- F-terminated m-HfO2(-111) (18.3 F nm⁻²), surface Hf atom (bonded to 3 O and 4 F, and to N of the adsorbate; 1.8 Å below the adsorbate-free surface's top heavy atom) beside intact adsorbed NMe3, θ = 0.76 nm⁻²: r2SCAN ΔSCF on r2SCAN+rVV10 geometries (remark: its lab check passed, but had no case like this; the surface is metastable, as it has a lower form; its calibration, in a metal, may not carry over; a bond of the surface opens; less sure for a transition metal in a compound) binding energy Eb of the hafnium 4f7/2 level with respect to the vacuum level of the surface without adsorbates (calibrated to one measured line) 24.87 eV